DFT results

Within r2SCAN, AuV2S4 (0 3 1) [No. 44] (top layer S, then Au, S and V and, on the other side, top layer V, then S and S) is found to have a surface energy averaged over both terminations of 0.84 J/m2 and a mean direction-averaged surface stress (tensile positive) of 0.3 N/m.
Within r2SCAN, YVO4 (0 0 1) [No. 63] (top layer half a plane of Y, then O) is found to have an out-of-plane displacement of outer yttrium atoms (positive away from the slab centre) of -0.36 angstrom.
HfNBr [No. 59] was studied in r²SCAN+rVV10, where its layer height h from lowest to highest nucleus equals 5.87 angstrom, its lattice strain on going from bulk to free-standing monolayer equals 0.0 %, its d_interlayer (bulk) equals 8.64 angstrom and its shortest interlayer contact equals 3.88 angstrom.
Within r²SCAN+rVV10 with HSE06 band edges, Al incorporated on the Mg sublattice in MgBeSn2As4 [No. 82] (in the growth that favours it most) is found to have a defect formation energy E^f for a mid-gap Fermi level of 0.01 eV.
Sn incorporated on the In sublattice in InN [No. 216] (in equilibrium with the phases into which the crystal would decompose) was studied in r²SCAN with HSE06 band edges (remark: further charges may be stable; Its formation energy is below zero at every Fermi level, so either the crystal takes up this defect in bulk, or a competing phase that would limit it isn't listed), where its defect formation energy E^f for a mid-gap Fermi level equals -1.11 eV.
Within HSE06, a Ni interstitial in 4H-SiC (remark: further charges may be stable) is found to have a spectral width of the emission at T = 300 K (e⁻ capture, initial q = +1) of 0.46 eV.
A random solid solution of CuAl(Te0.25Se0.75)2 [No. 122] was studied in r²SCAN+rVV10, where its mixing enthalpy ΔH_mix equals 16.1 meV atom⁻¹, its alloy interaction parameter equals 0.172 eV per shared site, its crystal density equals 4.99 g/cc and its excess volume relative to Vegard's law equals 0.0 %.
Li on Zn's site in CdZnSe2 [R3m] (in the growth that favours it most) was studied in r²SCAN+rVV10 with HSE06 band edges, where its defect formation energy E^f for a mid-gap Fermi level equals 0.04 eV.